{"formula": "SiAsSe₃", "sg": "R3̄, No. 148", "xc": "HSE06 + spin-orbit coupling", "S_undoped(900 K) with DOS scattering [uV/K]": 610}
{"formula": "Ca₂SnO₄", "sg": "P4₂/ncm, No. 138", "xc": "r2SCAN", "remark": "has imaginary modes", "frequency of the most unstable phonon mode [cm^-1]": -124, "upper limit of the phonon spectrum [cm^-1]": 783}